With DFT-PBEsol, we obtain for HfZrNbN3 (hafnium zirconium niobium nitride) in P3m1 (uniaxially strained by +3% along [0001]) an a-axis length of 3.132 angstrom, a c-axis length of 7.995 angstrom, a density ρ of 9.896 g/cm³, a nearest-neighbor distance averaged over all atoms of 2.229 angstrom, a shortest center-to-vertex distance in the N coordination polyhedron of 2.217 angstrom and a longest center-to-vertex distance in the N coordination polyhedron of 2.298 angstrom. With DFT-PBE, we obtain for IrPt3Ge4 (iridium platinum germanide) in Pm (lattice fixed to that of IrPt3Si4) a mean density of states in a window of roughly ±0.2 eV centred on E_F of 0.253 states/eV per atom.